Simulation summary

Q: What does PBE0-D3(BJ)/SMD//B3LYP-D4 with 12 explicit outer waters give for the aqueous equilibrium [Zr(OH)4(H2O)2] + H2NSO3⁻ + H⁺ ⇌ [Zr(H2NSO3)(OH)3(H2O)3] (ligand, in any protonation state: sulfamate) (remark: not checked against measurements, and ωB97M-V/SMD's mean absolute error on binding constants is 1.8 log units)?
A: The log Keq at 25 °C is 4.7.

Task: estimate the r²SCAN-D4/SMD//B3LYP-D4 with 12 explicit outer waters result for the aqueous equilibrium [SiO2(C2H3O2)(OH)]²⁻ + C2H4O2 + H2O ⇌ [Si(C2H3O2)2(OH)4]²⁻ (ligand, in any protonation state: acetate) (remark: not checked against measurements, and ωB97M-V/SMD's mean absolute error on binding constants is 1.8 log units).
Answer: log Keq at 25 °C -4.3

Task: estimate the r²SCAN-D4/SMD//B3LYP-D4 with 12 explicit outer waters result for the aqueous equilibrium [TaO(OH)4(H2O)]⁻ + C2H2O4 ⇌ [Ta(C2O4)(OH)4]⁻ + 2 H2O (ligand, in any protonation state: oxalate) (remark: not checked against measurements, and ωB97M-V/SMD's mean absolute error on binding constants is 1.8 log units).
Answer: log Keq at 25 °C 13.7

Task: estimate the ωB97M-V/C-PCM//B3LYP-D4 with no outer waters and a literature proton hydration energy result for the aqueous equilibrium [Hf(OH)2(H2O)6]²⁺ + HSO4⁻ + H⁺ ⇌ [Hf(SO4)(H2O)7]²⁺ + H2O (ligand, in any protonation state: sulfate) (remark: not checked against measurements, and ωB97M-V/SMD's mean absolute error on binding constants is 8.1 log units).
Answer: log Keq at 25 °C -1.3

Task: estimate the DLPNO-CCSD(T)/CBS//B3LYP-D4 plus ωB97M-V/SMD solvation with no outer waters result for the aqueous equilibrium [Ti(OH)4(H2O)2] + C5H9NO4 ⇌ [Ti(C5H7NO4)(OH)2(H2O)] + 3 H2O (ligand, in any protonation state: L-glutamate) (remark: not checked against measurements, and ωB97M-V/SMD's mean absolute error on binding constants is 8.1 log units).
Answer: log Keq at 25 °C 10.8

Task: estimate the ωB97M-V/SMD//B3LYP-D4 with no outer waters result for the exchange reaction H2O2 + [WO(O2)2(OH)(H2O)]⁻ ⇌ H2O + [WO(HO2)(O2)2(H2O)]⁻ in aq. solution (ligand, in any protonation state: peroxide) (remark: not checked against measurements, and ωB97M-V/SMD's mean absolute error on binding constants is 8.1 log units; a structure keeps a stray imaginary mode).
Answer: log Keq at 25 °C -1.2 and standard Gibbs free energy of reaction at 25 °C 7.1 kJ/mol

Task: estimate the ωB97M-V/SMD//B3LYP-D4 with 12 explicit outer waters plus a DLPNO-CCSD(T) correction found without them result for the aqueous equilibrium [B(OH)4]⁻ + C4H6O6 ⇌ [B(C4H4O6)(OH)2]⁻ + 2 H2O (ligand, in any protonation state: L-tartrate) (remark: not checked against measurements, and ωB97M-V/SMD's mean absolute error on binding constants is 1.8 log units).
Answer: log Keq at 25 °C 8.3

Q: What does r²SCAN-D4/SMD//B3LYP-D4 with no outer waters give for the aqueous equilibrium [MoO3(H2SiO4)]²⁻ + H4SiO4 + H2O ⇌ [MoO3(H3SiO4)2(H2O)]²⁻ (ligand, in any protonation state: silicate) (remark: not checked against measurements, and ωB97M-V/SMD's mean absolute error on binding constants is 8.1 log units)?
A: The log Keq at 25 °C is -0.2.

Q: What does LC-ωPBE-D3(BJ)/SMD//B3LYP-D4 with no outer waters give for the formation of [WOF3(H2O)2] and H2O from [WOF2(OH)(H2O)2] and HF in aqueous solution (remark: not checked against measurements, and ωB97M-V/SMD's mean absolute error on binding constants is 8.1 log units)?
A: The log Keq at 25 °C is 7.0.

Task: estimate the ωB97M-V/SMD//B3LYP-D4 with no outer waters result for the displacement of 2 H2O from [Hf(OH)2(H2O)6]²⁺(aq) by C2H2O4(aq) to form [Hf(C2O4)(H2O)6]²⁺(aq) (ligand, in any protonation state: oxalate) (remark: not checked against measurements, and ωB97M-V/SMD's mean absolute error on binding constants is 8.1 log units).
Answer: log Keq at 25 °C 12.0 and standard Gibbs free energy of reaction at 25 °C -68.3 kJ/mol

Q: What does ωB97M-V/SMD//B3LYP-D4 with 12 explicit outer waters plus a DLPNO-CCSD(T) correction found without them give for the formation of [MoO2(C3H3O4)(OH)(H2O)] and H2O from [MoO2(OH)2(H2O)] and C3H4O4 in aqueous solution (ligand, in any protonation state: malonate) (remark: not checked against measurements, and ωB97M-V/SMD's mean absolute error on binding constants is 1.8 log units)?
A: The log Keq at 25 °C is 4.4.

Q: What does ωB97M-V/SMD//B3LYP-D4 with no outer waters give for the aqueous equilibrium [Ge(HO2)(OH)5]²⁻ + H2O2 ⇌ [Ge(HO2)2(OH)4]²⁻ + H2O (ligand, in any protonation state: peroxide) (remark: not checked against measurements, and ωB97M-V/SMD's mean absolute error on binding constants is 8.1 log units)?
A: The log Keq at 25 °C is 3.2 and the standard Gibbs free energy of reaction at 25 °C is -18.2 kJ/mol.

Task: estimate the PBE0-D3(BJ)/SMD//B3LYP-D4 with no outer waters result for the formation of [CrO2(O2)(H2O)] and H2O from [CrO2(OH)2] and H2O2 in aqueous solution (ligand, in any protonation state: peroxide) (remark: not checked against measurements, and ωB97M-V/SMD's mean absolute error on binding constants is 8.1 log units).
Answer: log Keq at 25 °C 1.8

Task: estimate the ωB97M-V/C-PCM//B3LYP-D4 with no outer waters result for the formation of [WF7(OH)]²⁻ from [WOF6]²⁻ and HF in aqueous solution (remark: not checked against measurements, and ωB97M-V/SMD's mean absolute error on binding constants is 8.1 log units).
Answer: log Keq at 25 °C -16.4

Task: estimate the LC-ωPBE-D3(BJ)/SMD//B3LYP-D4 with no outer waters and a literature proton hydration energy result for the complexation equilibrium [Ti(OH)4(H2O)2] + H⁺ + Cl⁻ ⇌ [TiCl(OH)3(H2O)2] + H2O in aqueous medium (remark: not checked against measurements, and ωB97M-V/SMD's mean absolute error on binding constants is 8.1 log units).
Answer: log Keq at 25 °C 11.8

Q: What does ωB97M-V/SMD//B3LYP-D4 with no outer waters give for the reaction of [SiO2F(OH)]²⁻ with HF in water to give [SiO2F2]²⁻ and H2O (remark: not checked against measurements, and ωB97M-V/SMD's mean absolute error on binding constants is 8.1 log units)?
A: The log Keq at 25 °C is 9.3 and the standard Gibbs free energy of reaction at 25 °C is -52.9 kJ/mol.